Computed values

K2NaCl3 (potassium sodium chloride) (P-3m1, No. 164), neutral K_i center, under -1.2% of biaxial strain in the (0001) plane ({111} on the underlying cubic axes), 24-atom cell, from the pure elements
functional: DFT (LDA)
remark: doubtful: it includes the strain energy of another functional's geometry
formation enthalpy: 1.0 eV

ZrNiSi2 (Pmn21), (010) surface, 11.4 Å film
functional: DFT-PBE
average distance from each atom to its closest neighbor: 2.442 Å
height difference between the highest and lowest nuclei in the film: 9.616 Å
min. internuclear distance: 2.325 Å

CsCl-type CsI (Pm-3m), (110) surface, 19.1 Å film
functional: rSCAN
remark: doubtful: it includes the strain energy of another functional's geometry
specific surface energy: 0.1 J m⁻²

Co2NiSiGe(11-20) slab (P-6m2, No. 187), 5.7 Å film
functional: vdW-DF
vacuum work function: 4.7 eV